Computed values

When Sb4Te3 (R-3m) is calculated with HSE06 with spin-orbit coupling, the separation of the Weyl points nearest the Fermi level by HSE06 is 0.00 Å⁻¹ and the log10 of the conduction electrons per cm³ at 300 K by HSE06 is 18.2.
We ran HSE06 with spin-orbit coupling on Nb₂Ge (I4/mcm) and found that its separation of the Weyl points nearest the Fermi level by HSE06 is 0.00 Å⁻¹ and its log10 of the conduction electrons per cm³ at 300 K by HSE06 is 21.13.